crystal, symmetry, system, functional, remark, mean Fermi velocity [×10⁵ m/s]
gamma-MoC, P-6m2, r2SCAN structure, r2SCAN, -, 6.12
Al2YSi2, P-3m1, r2SCAN-optimized geometry, r2SCAN, -, 8.03
Ir7Mg4As6, Im-3m, r2SCAN-optimized geometry, LAK, -, 3.90
Ca7Ni4Sn13, P4/m, r2SCAN structure, r2SCAN + spin-orbit coupling, -, 3.89
Cd3Lu, Cmcm, "after r2SCAN structural relaxation, unit cell with c < a < b", HSE06, -, 9.16
C15 PbAu2, -, r2SCAN-optimized geometry, PBEsol, -, 5.66
skutterudite Ru4SrSb12, -, r2SCAN-optimized geometry, PBEsol, -, 2.83
Bi2Pd3S2, I213, r2SCAN-optimized geometry, HSE06, -, 7.89
SnAgLi2, Fm-3m, r2SCAN-optimized geometry, PBEsol, the lattice has imaginary phonons at 295 K in one or more functionals, 10.7
ReHfSi, P-62m, r2SCAN-optimized geometry, PBEsol, -, 3.85
Mo, -, r2SCAN-optimized geometry, LAK, -, 9.59
In4Rh2Sc5, Pbam, "after r2SCAN structural relaxation, unit cell with c < a < b", HSE06, -, 5.40
BaPt4Ge12, Im-3, r2SCAN structure, r2SCAN, -, 4.57
Ga3Ni2, P-3m1, r2SCAN-optimized geometry, LAK, -, 8.47
In3Sr, P63/mmc, r2SCAN-optimized geometry, LAK, -, 7.62
D022 Ga3Nb, -, r2SCAN-optimized geometry, r2SCAN, -, 4.97
Hf3P2, Pnma, "r2SCAN structure, axes b < c < a", PBEsol, -, 3.26
orthorhombic Mo2C, -, "r²SCAN geometry, a < c < b setting", r2SCAN, -, 4.67
InZrCu2, Fm-3m, r2SCAN-optimized geometry, r2SCAN, -, 7.30
RuHfSi, Ima2, "after r2SCAN structural relaxation, unit cell with c < a < b", HSE06, -, 4.42
SnPdLu, P-62m, r2SCAN-optimized geometry, LAK, -, 5.80
InMgLi2, Fm-3m, r2SCAN-optimized geometry, LAK, -, 11.1
K3Au5Tl, Imma, "r2SCAN structure, axes a < c < b", PBEsol, -, 5.00
IrYGe2, Immm, "structure optimized with r2SCAN, axes chosen so that c > b > a", r2SCAN, -, 5.63
Sr3Ir4Sn4, I-43m, r2SCAN structure, r2SCAN, -, 2.75
SrTl, Pm-3m, r2SCAN structure, HSE06, -, 10.1
Pt2YSi, Pnma, "structure relaxed with r2SCAN, axes chosen so that a > b > c", r2SCAN + spin-orbit coupling, -, 3.65
MoSi2-type Au2Al, I4/mmm, r2SCAN structure, PBEsol, the lattice has imaginary phonons at 295 K in one or more functionals, 12.3
Sr4In2N, I41/amd, r2SCAN structure, PBEsol, -, 3.31
Cu2HfP2, P-3m1, r2SCAN-optimized geometry, r2SCAN + spin-orbit coupling, -, 6.26
Pt3Bi2Se2, I213, r2SCAN structure, HSE06, -, 7.73
Bi2Ir, P21/c, "r2SCAN-relaxed structure, b < a < c", r2SCAN, "without dispersion, so weakly bound layers or chains may lie too far apart", 4.48